Computed values

Calculations on CaSnO3 (R-3) with PBEsol, with the gap widened to HSE06's yield an ε∞ (scissor-corrected to the HSE06 gap) of 3.5 and an ε_static (Eg widened to the HSE06 value) of 11.0.
With PBEsol, with the gap widened to HSE06's, we obtain for defect chalcopyrite CdIn2Se4 (I-4) an ε∞ (scissor-corrected to the HSE06 gap) of 6.6 and an ε_static (Eg widened to the HSE06 value) of 10.0.